formula; symmetry; theory; result
AlIn3P2As2; Pm; PBE; "density 4.589 g/cm³; mean distance to the nearest neighbour 2.507 Å; lattice constant a 6.909 Å; lattice constant b 4.204 Å; lattice constant c 7.265 Å; β of the conventional cell 90.10 °"
Ga2InScO6; Cm; PBEsol; "density 5.432 g/cm³; mean distance to the nearest neighbour 1.896 Å; lattice constant a 12.92 Å; lattice constant b 3.198 Å; lattice constant c 5.985 Å; β of the conventional cell 102.2 °"
GeCO4; Cc; PBE; "density 3.257 g/cm³; mean distance to the nearest neighbour 1.520 Å; lattice constant a 10.22 Å; lattice constant b 7.658 Å; β of the conventional cell 112.5 °"
Cd3HgTe3S; Cm; PBEsol; "density 6.215 g/cm³; mean distance to the nearest neighbour 2.677 Å; lattice constant a 16.57 Å; lattice constant b 4.485 Å; lattice constant c 7.741 Å; β of the conventional cell 117.8 °"